First-principles data

With PBEsol + Boltzmann transport with a constant relaxation time, we obtain for ZrCuSn (Pnma) (r2SCAN structure, axes b < a < c) (remark: the same calculation in r2SCAN missed its lab check on Hall coefficients for a constant mean free path; so anisotropic that a polycrystal's value can lie far from the mean) an ordinary low-field Hall coefficient RH for B ∥ a at 295 K (negative for electrons) of 15.7 ×10⁻¹⁰ m³/C, a low-field Hall coefficient R0 for H ∥ b at T = 295 K of 3.34 ×10⁻¹⁰ m³/C, an ordinary weak-field Hall coefficient at 295 K with the field along the c axis (negative for electron-like carriers) of -1.28 ×10⁻¹⁰ m³/C and an orientation-averaged normal Hall coefficient at 295 K (low field, negative for n-type conduction) of 5.93 ×10⁻¹⁰ m³/C.
Calculations on MoP4 (C2/c, No. 15) (r2SCAN structure, axes a < c < b) with r²SCAN + Boltzmann transport with a constant relaxation time (remark: this method missed its lab check on Hall coefficients for a constant mean free path; its Fermi surface is small, so slight doping could change this greatly; a component's sign depends on the scattering that is assumed) yield an orientation-averaged normal Hall coefficient at 295 K (low field, negative for n-type conduction) of -9.22 ×10⁻¹⁰ m³/C.
With r²SCAN + spin-orbit coupling + Boltzmann transport with a constant relaxation time, we obtain for Hf6NiSb2 (P-62m, No. 189) (r2SCAN structure) (remark: the same calculation in r2SCAN missed its lab check on Hall coefficients for a constant mean free path; so anisotropic that a polycrystal's value can lie far from the mean) an ordinary low-field Hall coefficient RH for B ∥ a at 295 K (negative for electrons) of -1.80 ×10⁻¹⁰ m³/C, an ordinary weak-field Hall coefficient at 295 K with the field along the c axis (negative for electron-like carriers) of 54.3 ×10⁻¹⁰ m³/C and an orientation-averaged normal Hall coefficient at 295 K (low field, negative for n-type conduction) of 16.9 ×10⁻¹⁰ m³/C.
With r²SCAN + spin-orbit coupling + Boltzmann transport with a constant mean free path, we obtain for Cu2HgSnTe4 (I-42m) (r2SCAN structure) (remark: the same calculation in r2SCAN missed its lab check; without dispersion, so weakly bound layers or chains may lie too far apart; its Fermi surface is small, so slight doping could change this greatly; it has a gap, or nearly one, in some functional, so may be no metal) an ordinary low-field Hall coefficient RH for B ∥ a at 295 K (negative for electrons) of -111 ×10⁻¹⁰ m³/C, an ordinary weak-field Hall coefficient at 295 K with the field along the c axis (negative for electron-like carriers) of -222 ×10⁻¹⁰ m³/C and an orientation-averaged normal Hall coefficient at 295 K (low field, negative for n-type conduction) of -148 ×10⁻¹⁰ m³/C.